Calculated properties

## Hf4Fe4Co2Rh2AlIn3 (Fmm2)
HSE results
remark: doubtful
calculated energy band gap: 0.62 eV